Simulation summary

| Formula | System | Theory | Shortest Rh–Rh bond length [Å] | Maximum Rh–Rh bond length [Å] | Rh–N bond length to the adsorbate [Å] |
|---|---|---|---|---|---|
| Rh(111) (clean surface) | surface Rh atom (bonded to 9 Rh, and to N of the adsorbate; 0.1 Å above the adsorbate-free surface's top heavy atom; one of 3 alike) beside intact adsorbed NH, at a coverage of 1.01/nm² | r2SCAN+rVV10 | 2.64 | 2.75 | 1.97 |